DFT results

θ-aluminum oxide, N–H complex (N_O–H_i), charge +1, spin 1/2, on the O site with 3 Al at a mean 1.79 Å, about C1 symmetry, nucleus: Al with 3 O at 1.75 to 1.79 Å and 1 N at 1.83 Å, 1.83 Å from the atom with the most spin
functional: HSE06
remark: this charge is never the stable one; the isotropic part lacks core polarization
principal ²⁷Al hyperfine value (smallest in size): -32.1 MHz
principal ²⁷Al hyperfine value (middle in size): -33.0 MHz
principal ²⁷Al hyperfine value (largest in size): -34.9 MHz

w-aluminum nitride, Li atom occupying an Al lattice site, charge -1, spin 1/2, about C3v symmetry, nucleus: Al with 4 N at 1.85 to 1.91 Å, 4.92 Å from the atom with the most spin, mean of 3 alike
functional: HSE06
remark: the isotropic part lacks core polarization
principal ²⁷Al hyperfine value (smallest in size): 0.47 MHz
principal ²⁷Al hyperfine value (middle in size): 0.59 MHz
principal ²⁷Al hyperfine value (largest in size): 2.36 MHz